Computed values

Q: What does GLLB-SC give for tetragonal ordered Mg0.25Hg0.75S (P-4m2)?
A: The effective mass of electrons is 0.11 mₑ.